First-principles data

formula  symmetry  method  remark  γ_surf [J m-2]
(011)-oriented CuAsTe surface  No. 62  r2SCAN  -  0.35
(40-1)-oriented Ga2Pt3Si4 surface  No. 12  r2SCAN  -  1.01
(012)-oriented rubidium perrhenate surface  No. 62  r2SCAN+rVV10  -  0.30
(01-12)-oriented rhombohedral aluminum fluoride surface  -  r2SCAN  may be polar  2.73